hexagonal GaN, N_i, charge +2, C1 but nearly Cs symmetry, local vibrational mode: the highest of 3, mainly a stretch of N-N; RPBE at r²SCAN's lattice; harm. freq. 1727 cm-1
amorphous HfO2 with 6.7 OH per nm², reaction O-H* + HfCp2Me2 → O-Hf(C5H5)2Me* + CH4 (HfCp2Me2 = bis(cyclopentadienyl)dimethylhafnium) at a full inhibitor layer of acetic acid (bound by AcOH + OH* → C2H3O2* + H2O; 6.7 per nm²), less one molecule per cell,, 1.19 nm² cell; r²SCAN+rVV10 (remark: a surface atom is drawn up, over an unknown barrier; an unconfirmed saddle; one patch of a glass that a learned potential made); H–C distance of the forming or breaking bond in the activated complex 1.45 Å; Hf–O distance of the forming or breaking bond in the activated complex 2.19 Å; O–H distance of the forming or breaking bond in the activated complex 1.18 Å; Hf–C distance of the forming or breaking bond in the activated complex 2.59 Å
layer-ordered wurtzite GaN with Sc on 41.7% of cation sites, all in every second (0001) cation layer, variable-cell relaxation to zero stress, Ga28Sc20N48 supercell, single-domain state; r²SCAN (remark: the same calculation in r2SCAN+rVV10 missed its lab check); piezoelectric coefficient d33 9.6 pm/V; piezoelectric coefficient d31 -3.8 pm/V; piezoelectric coefficient d15 -4.6 pm/V; effective piezoelectric coefficient d33,f of a clamped film along c 5.79 pm/V
hexagonal V2AlC [P63/mmc], v_C^0, μ_C taken from the elemental phase; r²SCAN+rVV10 on rescaled r²SCAN geometries (remark: not checked against measurements); formation energy E_f 2.71 eV
Mo(110) (clean surface), Mo(CO)6 adsorbed on a full inhibitor layer of isopropanol (bound by iPrOH → C3H7O* + ½ H2; 3.9 per nm²), less one molecule per cell,, 1.54 nm² surface unit cell, gas-phase pressure of 10 Pa; transition-state theory on r²SCAN+rVV10 (remark: not checked against measurements; with estimated vibrations); log₁₀ of the equilibrium fractional surface coverage of the undissociated molecule at 250 °C, reactions excluded -10.2
the reaction Ta(CH3)3Cl2* + Al(CH3)2* → Ta(CH3)3Cl* + Al(CH3)2Cl* on Al-terminated Al3Ta(110); harmonic transition-state theory on rev-vdW-DF2 (remark: this method missed its lab check on barriers; an adsorbed state has a lower form, perhaps behind a barrier; only an estimate, as no saddle converged); log10(kf/s⁻¹) at 200 °C, per site at unit coverages 8.5; log10(kf/s⁻¹) at 300 °C, per site at unit coverages 9.2; log10(kf/s⁻¹) at 400 °C, per site at unit coverages 9.7
OH⁻-induced splitting of AlF2(H2O)-OAl(OH)2(H2O) (Al2O3 model cluster) at its Al–O bond under aqueous conditions, hydrolysis in 1 M etchant with 3 extra explicit solvent waters; ωB97M-V/SMD//B3LYP-D4 (remark: this method missed its lab check; the metal has fewer neighbors than in many solids, so may react far more easily than its film; the metal may hold too few waters; ωB97M-V's barriers on metals are below measured ones; forms with a further bridge, which can be much lower, were left out); electronic part (gas phase) of the Gibbs activation barrier at 25 °C 29.6 kJ/mol; solvation part of ΔG_act (continuum model, T = 25 °C) -1.2 kJ/mol; ΔZPVE term in ΔG‡ (25 °C) -8.9 kJ/mol; thermal enthalpy correction to ΔG‡ (excluding ZPE) at 25 °C 0.0 kJ/mol; -TΔS term in the Gibbs free energy barrier at 25 °C -0.9 kJ/mol
AlB2-type TaB2 [P6/mmm], r2SCAN structure; PBEsol + Boltzmann transport with a constant mean free path (remark: not checked against measurements); three-axis-averaged transverse orbital Δρ/ρ(0) at Bℓ = 100 T nm (ℓ the mean free path) 1.1 %; three-axis-averaged transverse orbital Δρ/ρ(0) at Bℓ = 1000 T nm (ℓ the mean free path) 25 %; orbital magnetoresistance with field parallel to current (average of three axes, B times mean free path = 100 T nm) 0.47 %; orbital magnetoresistance with field parallel to current (average of three axes, B times mean free path = 1000 T nm) 13 %
Mg-substituted polar orthorhombic Hf0.5Zr0.5O2 with Mg on 3.12% of cation sites and 1.56% of the O sites vacant to compensate it, in-plane lattice fixed to the polar phase's (111) plane at +1% biaxial strain, most stable orientation of this phase, one Zr16Hf15MgO63 special quasirandom structure; HSE06 on r²SCAN+rVV10 geometries (remark: not checked against measurements); HOMO offset relative to the polar Pca2_1 film, with levels aligned at the anions 0.00 eV; lowest unoccupied level relative to that of the polar Pca21 film, aligned at the anions 0.00 eV
wurtzite ZnO in which Na replaces 4.17% of the cations and 2.08% of the O sites are left vacant for charge compensation, 0 GPa, Zn46Na2O47 quasirandom supercell, single configuration; DFT-LDA (remark: not checked against measurements); a-axis lattice constant 3.206 Å; lattice constant c 5.168 Å
Gd-substituted polar orthorhombic ZrO2 with Gd on 6.25% of cation sites and 1.56% of the O sites vacant to compensate it, Zr30Gd2O63 SQS (one configuration), (111) film strained biaxially by +2%, collective polarization reversal, anions crossing the cation planes, Pbcm-mediated; r²SCAN (remark: not checked against measurements); polarisation switching barrier 165.2 meV per formula unit; energy of the polarization-reversed state with respect to the starting state, for a fixed dopant arrangement -0.1 meV per formula unit; spontaneous polarisation along c, taken as half the switched charge 73.3 μC cm⁻²
a-InGaZnO4 at a low density of 5.24 g/cm³, In atom (neighbours O at 2.07, 2.07, 2.13, 2.18 and 2.25 Å; nearest metal Ga at 2.92 Å; 4.97 Å from the defect) at an O vacancy (charge +1; the missing O was bonded to 1 In and 2 Zn; nearest metals Zn at 2.0 Å, In at 2.2 Å, Zn at 2.9 Å, Ga at 3.1 Å and Ga at 3.3 Å); r²SCAN (remark: not checked against measurements; a learned potential made the glass; it may ionize in a larger cell; this method's Ga and In couplings were 30 to 70% too small in two measured radicals; the isotropic part lacks core polarization; this form is never the stable one in HSE06); A_iso(¹¹⁵In) 246 MHz; ¹¹⁵In A-tensor principal value (smallest by absolute value) 244 MHz; ¹¹⁵In hyperfine coupling tensor principal component (intermediate in magnitude) 244 MHz; largest-magnitude eigenvalue of the In-115 hyperfine matrix 250 MHz
gas-phase dissociative electron attachment e⁻ + NEt3 → NEt2⁻ + C2H5, parent molecule: triethylamine; CCSD(T)//ωB97X-D3(BJ) (remark: not checked against measurements); reaction threshold energy from thermochemistry at 0 K 2.45 eV
transition state of the gas-phase abstraction Ru(EtCp)2 + H → Ru(cyclo[C(CHCH3)CHCHCHCH])(EtCp) + H2, reaction path with 2S+1 = 2; ωB97X-D3(BJ); magnitude of the imaginary vibrational frequency 1355 cm-1; overall charge on the first reactant's atoms by Hirshfeld (stockholder) partitioning 0.03 e; fragment spin population of reactant 1 0.55
gas-phase reaction ZrCl3(NEtMe) → ZrCl3(NHMe) + C2H4; transition-state theory on ωB97M-V//PBE0-D3(BJ) (remark: not checked against measurements); log10 k_uni (s⁻¹) in the high-pressure limit at 200 °C -21.2; log10 k_uni (s⁻¹) in the high-pressure limit at 300 °C -15.1; log10 k_uni (s⁻¹) in the high-pressure limit at 400 °C -10.8
Be–Cl bond cleavage on electron attachment to gas-phase BeCl giving Cl⁻ and neutral Be; B2GP-PLYP-D3(BJ)//ωB97X-D3(BJ) (remark: not checked against measurements); reaction threshold energy from thermochemistry at 0 K 0.49 eV